Formula & Symmetry & System & Method & Result \\
\hline
S2 Se1 Sn1 Te1 Zr1 & Pm, No. 6 & superlattice with a 2 + 2 repeat & r²SCAN+D3(BJ) & formation energy -0.96 eV/atom \\
Ni4 Rh1 Ti1 & F-43m, No. 216 & - & PET-OMat-S (machine-learned potential) & polycrystalline Poisson's ratio ν (Hill average) 0.295; polycrystalline longitudinal elastic wave velocity v$_l$ 6.057 km s⁻¹; transverse sound velocity v$_t$ of the polycrystalline aggregate 3.267 km s⁻¹; Debye temperature from elastic constants 473.0 K \\